Simulation summary

r²SCAN+SOC gives Cs4Pb3F10 in I4/mmm a spin splitting ΔE_VB of 0.00 meV, a linear spin-splitting coefficient for holes of 0.00 eV Å, a CB spin splitting of 0.00 meV and a k-linear conduction-band spin-splitting coefficient of 0.00 eV Å.
DFT-r2SCAN predicts that In2YCa in P4/mmm has an absorptive part of the interband relative permittivity at 0.5 eV of 18, an absorptive part of the interband relative permittivity at 0.75 eV of 23, an absorptive part of the interband relative permittivity at 1 eV of 20, an absorptive part of the interband relative permittivity at 1.25 eV of 23, an absorptive part of the interband relative permittivity at 1.5 eV of 23 and an absorptive part of the interband relative permittivity at 2 eV of 26.
DFT-r2SCAN predicts that AlGaRu2 in Fm-3m has a shear modulus μ of 112 GPa, a Young's modulus of elasticity of 288 GPa, a Poisson's ratio of 0.29, a crystal density of 9.28 g/cc, a bulk modulus B of 226 GPa and a universal anisotropy factor A_U of 0.25.
DFT-r2SCAN gives PuIn3 in Pm-3m an absorption cross section per unit volume of a small sphere in water from 400 to 700 nm of 14 μm²/μm³ and an absorption cross section per unit volume of a small sphere in water from 700 to 1350 nm of 3.1 μm²/μm³.
r²SCAN+U+rVV10 gives VCdKCl6 in Cc a maximum spin moment within an atomic sphere of 1.75 μ_B and an energy of the lowest competing magnetic order relative to the lowest altermagnetic order of -0.6 meV per magnetic atom.
r²SCAN+rVV10 shifted to the HSE06 gap gives C16H17NO4SZn in P21 a lowest photon energy with direct absorption coefficient α_dir ≥ 1 μm⁻¹ of 3.22 eV, a theoretical E_onset − E_g of 0.02 eV, a lowest photon energy with direct absorption coefficient α_dir ≥ 10 μm⁻¹ of 3.23 eV, an α_direct at λ = 589 nm of 0.00 per μm and a photovoltaic efficiency limit of a 0.5 μm film from direct optical transitions of 1.4 %.
DFT-r2SCAN gives SnZnLa in P63/mmc a cell volume per atom of 26.3 Å^3/atom.
DFT-r2SCAN predicts that Al4CaS7 in Pmn21 has an n-type DOS effective mass of 0.93 mₑ, an effective density of states in the conduction band at 300 K of 2.3e+19 per cm³, a spacing of the two lowest CBs of 0.22 eV, a valence-band hole effective mass of 3.2 mₑ, a density-of-states mass m_d* for holes of 9.0 mₑ and an effective DOS N_v (T = 300 K) of 6.8e+20 per cm³.
DFT-r2SCAN gives Ga3Ni4Sc2 in Cmce a Drude plasma frequency of 3.50 eV, an rms electron group velocity at E_F of 3.46 ×10⁵ m/s, a product of electrical resistivity ρ and carrier mean free path λ of 14.9 ×10⁻¹⁶ Ω m², a lowest plasma frequency ω_p of 3.11 eV, a Drude plasma energy (maximum over directions) of 4.07 eV and a figure of merit ρλ along the optimal transport axis of 11.8 ×10⁻¹⁶ Ω m².
r²SCAN+rVV10 gives EuLiK2Cl6 in Fm-3m a μ_0M_s of 0.26 T.
DFT-r2SCAN gives Pt3Co3Hf2 in Pmmm a net magnetization of 0.34 μ_B/atom.
DFT-r2SCAN gives Cu5Pt6W in Cmmm a W–Pt nearest-neighbor distance of 2.64 Å and a Pt–Cu nearest-neighbor distance of 2.65 Å.
DFT-r2SCAN gives La3Pd2Ge3 in Cmcm an absorptive part of the interband relative permittivity at 0.5 eV of 26, an absorptive part of the interband relative permittivity at 0.75 eV of 38, an absorptive part of the interband relative permittivity at 1 eV of 26, an absorptive part of the interband relative permittivity at 1.25 eV of 19, an absorptive part of the interband relative permittivity at 1.5 eV of 18 and an absorptive part of the interband relative permittivity at 2 eV of 15.
r²SCAN+rVV10 predicts that BaPtBi in Imma has a CIE 1976 lightness of 73, an a* of 0.00, a colour coordinate b* of 1 and a C* (CIELAB color) of 1.
r²SCAN+rVV10 gives SrH4P2O6 in P-1 an electron effective mass m* of 2.50 mₑ.
r²SCAN+rVV10 gives AcYRb2S4 in P2/m a cell volume per atom of 29.8 Å^3/atom.